Calculated properties

Formula; Case; Method; Remark; C_Q (e²qQ/h) of ⁷¹Ga [MHz]
amorphous InGaZnO4; "Ga atom (bonded to 4 O; 3.37 Å from the defect) at an O vacancy (charge 0; the missing O was bonded to 2 In and 1 Zn; nearest metals In at 1.7 Å, In at 2.0 Å, Zn at 2.6 Å, Ga at 3.4 Å and Ga at 3.7 Å)"; LAK on r²SCAN geometries; "such values missed their lab check; a learned potential made the glass"; -13.7